crystal, symmetry, functional, result
TlH2SCl, Pmma, hybrid DFT (HSE06), theoretical band gap 3.62 eV
RhCu5Zn6, Cmmm, DFT (r2SCAN), nearest neighbours (Cu–Zn) 2.56 Å; nearest neighbours (Rh–Zn) 2.59 Å